Formula & Symmetry & System & Method & Remark & Energy of substitution [eV] \\
\hline
tausonite (SrTiO3) & - & Ta_{Ti}, 1-in-7 replacement & DFT (PBEsol) & - & 0.65 \\
ordered Cs0.75Rb0.25F & Pm-3m & Rb-site K, 1-in-4 replacement & optB88-vdW & doubtful: it includes the strain energy of another functional's geometry & 0.09 \\
NiAsSe & P2_13, cubic & P_{Se}, 1-in-8 replacement & DFT (PBE) & - & 0.17 \\
Sn3S5Se & P3m1, trigonal & Cl_{S} (site 1 of 5), 1-in-20 replacement & LAK & doubtful: it includes the strain energy of another functional's geometry & -0.10 \\
Y3In2N5 & R-3m, rhombohedral & Cd_{In}, 1-in-6 replacement & SevenNet-l3i5 (machine-learned potential) & - & 0.67 \\
GeSi3O8 & Cmmm, orthorhombic & Ag_{Si} (site 2 of 2), 1-in-6 replacement & MACE-MPA-0 (machine-learned potential) & - & 10.24 \\
MgZnSi2O6 & R3, rhombohedral & Bi_{Mg}, 1-in-4 replacement & DFT (PBE) & doubtful: it includes the strain energy of another functional's geometry & 7.79 \\
AgSn2 & Fm-3m & Al substituting for Sn, 1 in 16 & r2SCAN meta-GGA & - & 0.11 \\
Pt2GeSi & Pm, monoclinic & Au_{Pt} (site 2 of 8), 1-in-16 replacement & PET-OMat-S (machine-learned potential) & - & 1.44 \\
Zr2TiN3 & P-3m1, trigonal & Hf_{Zr}, 1-in-8 replacement & PBE+rVV10L & doubtful: it includes the strain energy of another functional's geometry & -0.08 \\
PdS2 & Pbca, orthorhombic & Cu_{Pd}, 1-in-8 replacement & DFT-LDA & doubtful: it includes the strain energy of another functional's geometry & 0.45 \\
sinoite (Si2N2O) & - & C_{N}, 1-in-12 replacement & MACE-MPA-0 (machine-learned potential) & - & 2.81 \\
Ni6InAs & P4/mmm, tetragonal & Al_{In}, 1-in-4 replacement & PET-OMat-S (machine-learned potential) & - & -1.44 \\
Cd2HgF6 & P-3m1, trigonal & Cu_{Cd}, 1-in-8 replacement & r2SCAN meta-GGA & - & 2.71 \\
WAl4 & I4/m, tetragonal & Ta_{W}, 1-in-5 replacement & RPBE & doubtful: it includes the strain energy of another functional's geometry & -0.34 \\
YGe2SbTe5 & P3m1, trigonal & Zn_{Sb}, 1-in-4 replacement & DFT-LDA & doubtful: it includes the strain energy of another functional's geometry & 0.20 \\
TaMo3S8 & P-6m2 & P substituting for S (site 4 of 4), 1 in 24 & DFT (PBE) & doubtful: it includes the strain energy of another functional's geometry & 1.67 \\
Ag3Cu3Sn2 & Pmm2 & Pd substituting for Ag (site 2 of 2), under -0.75% of biaxial strain in the (100) plane (on the ordered crystal's own axes), 1 in 12 & r2SCAN meta-GGA & doubtful: it includes the strain energy of another functional's geometry & -1.18 \\
SbSeI & P21/c & S substituting for Se, 1 in 12 & r²SCAN+rVV10 & doubtful: it includes the strain energy of another functional's geometry & -0.11 \\
NbSi2 & P3_112, trigonal & Ta_{Nb}, 1-in-9 replacement & PET-OMat-S (machine-learned potential) & - & 0.19 \\
SnGe & P3m1, trigonal & Mn_{Sn}, 1-in-18 replacement & SevenNet-0 (machine-learned potential) & - & 0.98 \\
Al6PAs3Sb2 & P1, triclinic & Te_{As} (site 3 of 3), 1-in-9 replacement & SevenNet-l3i5 (machine-learned potential) & - & 0.28 \\
cuprite Cu2O & - & Zn_{Cu}, 1-in-16 replacement & RPBE & doubtful: it includes the strain energy of another functional's geometry & 0.05 \\
ZnSiN2 & R3m, rhombohedral & S_{N} (next to 1 Si), 1-in-14 replacement & LAK & doubtful: it includes the strain energy of another functional's geometry & 2.76 \\